Computed values

Formula	Space group	Functional	Harmonic mean of the directional hole effective masses [m₀]
CsMgI3	#194	PBEsol	0.783